First-principles data

When Hf$_{3}$TiN in Amm2 is calculated with r2SCAN, the density is 11.28 g cm⁻³, the mean nearest-neighbour (NN) spacing is 2.175 Å, the unit-cell edge length a is 3.224 Å, the b-axis lattice constant is 7.547 Å, the lattice parameter c is 7.229 Å and the average Ti nearest-neighbor distance is 2.093 Å. When a (010) film of Mn2GeO4 (about 14 Å thick, with Zn for the outermost Mn) is calculated with HISS, the largest single-site spin moment (m$_{max}$) is 4.363 μB. When a (110)-oriented TiMoAl$_{4}$ surface in Imma (thickness t = 8.2 Å) is calculated with PBEsol, the calculated band gap is 0.00 eV. We ran PET-OMAD-S (machine-learned potential) on Sc substituting for Ti in B11 TiAg in P4/nmm (1 in 16) and found that its substitution energy is 0.08 eV. When Bi substituting for Zr in Zr4Nb2C3N3 in C2/m (1 in 12) is calculated with HSE06 (remark: doubtful: it includes the strain energy of another functional's geometry), the substitution energy is 8.02 eV. When Al replacing Ge in HfRu$_{2}$Ge in Fm-3m (sublattice concentration 1/8) is calculated with r2SCAN, the mean density of states in a window of roughly ±0.4 eV centred on E$_{F}$ is 0.223 states/eV per atom. We ran PET-OMat-S (machine-learned potential) on Mg7HgS2Te6 in Pm and found that its Hill shear modulus is 12.72 GPa, its Hill-averaged Young's modulus is 34.21 GPa, its frequency of the highest optical mode at Γ in the computed cell is 346.6 cm^-1, its excess enthalpy over a mechanical mixture of R3m Mg$_{4}$STe$_{3}$ and R3m Hg$_{4}$STe$_{3}$ is -9.354 meV atom⁻¹, its ν$_{VRH}$ is 0.344 and its polycrystalline longitudinal sound velocity is 3.693 km/s. We ran MACE-MPA-0 (machine-learned potential) on the (10-10) surface of CrRh5 in P-62m (4.0 Å film) and found that its surface energy σ is 2.38 J/m^2. When a (10-10)-oriented YScN$_{2}$ surface in R-3m (thickness t = 5.7 Å) is calculated with r2SCAN+SOC, the calculated band gap is 0.00 eV. When Eu substituting for K in KNbO3 in P4mm (25% Eu) is calculated with optPBE-vdW (remark: doubtful), the total magnetic moment per cell is 6.542 μB and the largest single-site spin moment (m$_{max}$) is 6.491 μB. We ran HISS on the (001) surface of lisiguangite (CuPtBiS$_{3}$) (thickness t = 6.2 Å) and found that its E$_{vac}$ − E$_{CBM}$ is 4.11 eV. When Ca$_{2}$Ir$_{2}$GaGe in P4mm is calculated with PBEsol, the mean density of states in a window of roughly ±0.4 eV centred on E$_{F}$ is 0.446 states/eV per atom, the Hill shear modulus is 47.10 GPa, the Hill-averaged Young's modulus is 116.8 GPa, the elastic constant C$_{11}$ is 172.0 GPa, the elastic constant C$_{12}$ is 50.72 GPa and the elastic constant C$_{13}$ is 40.95 GPa.